Al5CuNbTi [#123], substitutional Zr impurity at the Nb site, on 1 of 4 sublattice sites by r2SCAN meta-GGA => cell parameter a 3.833 Å, c-axis length 8.551 Å, ⟨dNN⟩ (dopant site, 12-fold coordination) 2.917 Å, relative change in mean atomic volume 1.770 %
Al5P3As2 [#160], (11-20) facet, 5.9 Å thick film by DFT-LDA => E_vac − E_VBM 5.5 eV